When a single Mo adatom at an A step (with a square microfacet) of Au(111) is calculated with transition-state theory on r²SCAN+rVV10 (remark: this method missed its lab check on barriers; the adatom is metastable, as it's lower once it enters or rearranges the surface), the step-edge diffusion hop rate per path along the lower side of the step at 25 °C is 27000 s⁻¹, the step-edge diffusion hop rate per path along the lower side of the step at 100 °C is 1.2e+06 s⁻¹, the step-edge diffusion hop rate per path along the lower side of the step at 250 °C is 8.3e+07 s⁻¹ and the step-edge diffusion hop rate per path along the lower side of the step at 400 °C is 8.9e+08 s⁻¹.
We ran transition-state theory on RPBE with PBEsol's prefactor on a single Ni adatom at an A step (with a square microfacet) of Ti(0001) (remark: the same calculation in r2SCAN+rVV10 missed its lab check on barriers) and found that its step-edge diffusion hop rate per path along the lower side of the step at 25 °C is 1.6e+06 s⁻¹, its step-edge diffusion hop rate per path along the lower side of the step at 100 °C is 3e+07 s⁻¹, its step-edge diffusion hop rate per path along the lower side of the step at 250 °C is 8.6e+08 s⁻¹ and its step-edge diffusion hop rate per path along the lower side of the step at 400 °C is 5.5e+09 s⁻¹.
We ran transition-state theory on RPBE with PBEsol's prefactor on a single indium adatom at an A-type step, with its square microfacet, on Pd(111) (remark: the same calculation in r2SCAN+rVV10 missed its lab check on barriers; the slab's magnetism may be an artefact) and found that its step-edge diffusion hop rate per path along the lower side of the step at 25 °C is 8.4e+07 s⁻¹, its step-edge diffusion hop rate per path along the lower side of the step at 100 °C is 6.8e+08 s⁻¹, its step-edge diffusion hop rate per path along the lower side of the step at 250 °C is 7.4e+09 s⁻¹ and its step-edge diffusion hop rate per path along the lower side of the step at 400 °C is 2.8e+10 s⁻¹.
We ran transition-state theory on r²SCAN+rVV10 on a single Ag adatom at a B step (with a triangular microfacet) of Al(111) (remark: this method missed its lab check on barriers) and found that its step-edge diffusion hop rate per path along the lower side of the step at 25 °C is 25000 s⁻¹, its step-edge diffusion hop rate per path along the lower side of the step at 100 °C is 970000 s⁻¹, its step-edge diffusion hop rate per path along the lower side of the step at 250 °C is 6.4e+07 s⁻¹ and its step-edge diffusion hop rate per path along the lower side of the step at 400 °C is 6.5e+08 s⁻¹.
We ran transition-state theory on RPBE with PBEsol's prefactor on a single Ti adatom at a close-packed step of Ta(110) (remark: the same calculation in r2SCAN+rVV10 missed its lab check on barriers; functionals disagree on its spin) and found that its step-edge diffusion hop rate per path along the lower side of the step at 25 °C is 9.2e+06 s⁻¹, its step-edge diffusion hop rate per path along the lower side of the step at 100 °C is 1.2e+08 s⁻¹, its step-edge diffusion hop rate per path along the lower side of the step at 250 °C is 2.2e+09 s⁻¹ and its step-edge diffusion hop rate per path along the lower side of the step at 400 °C is 1.1e+10 s⁻¹.
We ran transition-state theory on PBEsol with r²SCAN+rVV10's prefactor on a single Zn adatom at a close-packed step of Ag(100) (remark: the same calculation in r2SCAN+rVV10 missed its lab check on barriers) and found that its step-edge diffusion hop rate per path along the lower side of the step at 25 °C is 3.9e+06 s⁻¹, its step-edge diffusion hop rate per path along the lower side of the step at 100 °C is 6.3e+07 s⁻¹, its step-edge diffusion hop rate per path along the lower side of the step at 250 °C is 1.5e+09 s⁻¹ and its step-edge diffusion hop rate per path along the lower side of the step at 400 °C is 8.4e+09 s⁻¹.
When a single Zn adatom at a close-packed step of Rh(100) is calculated with transition-state theory on RPBE with PBEsol's prefactor (remark: the same calculation in r2SCAN+rVV10 missed its lab check on barriers), the step-edge diffusion hop rate per path along the lower side of the step at 25 °C is 660000 s⁻¹, the step-edge diffusion hop rate per path along the lower side of the step at 100 °C is 1.5e+07 s⁻¹, the step-edge diffusion hop rate per path along the lower side of the step at 250 °C is 5.6e+08 s⁻¹ and the step-edge diffusion hop rate per path along the lower side of the step at 400 °C is 4.1e+09 s⁻¹.
We ran transition-state theory on RPBE with r²SCAN+rVV10's prefactor on an isolated Mg atom adsorbed at the B-type ledge of Zn(0001) (triangular microfacet geometry) (remark: the same calculation in r2SCAN+rVV10 missed its lab check on barriers; only a scale, as the barrier is under 3 kT) and found that its step-edge diffusion hop rate per path along the lower side of the step at 400 °C is 1.6e+11 s⁻¹.
We ran transition-state theory on PBEsol on a single antimony adatom at an A-type step, with its square microfacet, on Pt(111) (remark: the same calculation in r2SCAN+rVV10 missed its lab check on barriers) and found that its step-edge diffusion hop rate per path along the lower side of the step at 25 °C is 13 s⁻¹, its step-edge diffusion hop rate per path along the lower side of the step at 100 °C is 2400 s⁻¹, its step-edge diffusion hop rate per path along the lower side of the step at 250 °C is 970000 s⁻¹ and its step-edge diffusion hop rate per path along the lower side of the step at 400 °C is 2.7e+07 s⁻¹.
We ran transition-state theory on r²SCAN+rVV10 with PBEsol's prefactor on an isolated Pt atom adsorbed at the B-type ledge of Ru(0001) (triangular microfacet geometry) (remark: this method missed its lab check on barriers; the slab's magnetism may be an artefact) and found that its step-edge diffusion hop rate per path along the lower side of the step at 25 °C is 1.6 s⁻¹, its step-edge diffusion hop rate per path along the lower side of the step at 100 °C is 400 s⁻¹, its step-edge diffusion hop rate per path along the lower side of the step at 250 °C is 210000 s⁻¹ and its step-edge diffusion hop rate per path along the lower side of the step at 400 °C is 6.7e+06 s⁻¹.
We ran transition-state theory on PBEsol on a single Zn adatom at a close-packed step of V(110) (remark: the same calculation in r2SCAN+rVV10 missed its lab check on barriers) and found that its step-edge diffusion hop rate per path along the lower side of the step at 25 °C is 1.4e+09 s⁻¹, its step-edge diffusion hop rate per path along the lower side of the step at 100 °C is 6e+09 s⁻¹, its step-edge diffusion hop rate per path along the lower side of the step at 250 °C is 3.2e+10 s⁻¹ and its step-edge diffusion hop rate per path along the lower side of the step at 400 °C is 8.3e+10 s⁻¹.
When a single silver adatom at an A-type step, with its square microfacet, on Os(0001) is calculated with transition-state theory on RPBE with r²SCAN+rVV10's prefactor (remark: the same calculation in r2SCAN+rVV10 missed its lab check on barriers), the step-edge diffusion hop rate per path along the lower side of the step at 25 °C is 3.3e+07 s⁻¹, the step-edge diffusion hop rate per path along the lower side of the step at 100 °C is 3.3e+08 s⁻¹, the step-edge diffusion hop rate per path along the lower side of the step at 250 °C is 4.7e+09 s⁻¹ and the step-edge diffusion hop rate per path along the lower side of the step at 400 °C is 2e+10 s⁻¹.
We ran transition-state theory on r²SCAN+rVV10 on a single Al adatom at a close-packed step of W(110) (remark: this method missed its lab check on barriers; the slab's magnetism may be an artefact) and found that its step-edge diffusion hop rate per path along the lower side of the step at 25 °C is 2000 s⁻¹, its step-edge diffusion hop rate per path along the lower side of the step at 100 °C is 150000 s⁻¹, its step-edge diffusion hop rate per path along the lower side of the step at 250 °C is 2.2e+07 s⁻¹ and its step-edge diffusion hop rate per path along the lower side of the step at 400 °C is 3.4e+08 s⁻¹.
When a single Nb adatom at an A step (with a square microfacet) of Cu(111) is calculated with transition-state theory on r²SCAN+rVV10 (remark: this method missed its lab check on barriers; the adatom is metastable, as it's lower once it enters or rearranges the surface), the step-edge diffusion hop rate per path along the lower side of the step at 25 °C is 1.1e+08 s⁻¹, the step-edge diffusion hop rate per path along the lower side of the step at 100 °C is 8.3e+08 s⁻¹, the step-edge diffusion hop rate per path along the lower side of the step at 250 °C is 8.3e+09 s⁻¹ and the step-edge diffusion hop rate per path along the lower side of the step at 400 °C is 3e+10 s⁻¹.